Simulation summary

| Crystal | Space group | System | Method | τ<sub>4ph</sub>⁻¹/τ<sub>tot</sub>⁻¹ for heat-carrying modes (r2SCAN-BTE, T = 300 K) [%] | r2SCAN BTE mean free path Λ<sub>50</sub> at 50% thermal conductivity accumulation at 300 K [nm] |
|---|---|---|---|---|---|
| Zr<sub>8</sub>Co<sub>2</sub>N | No. 12 | temperature: 300 | r2SCAN | 4.5 | 22.3 |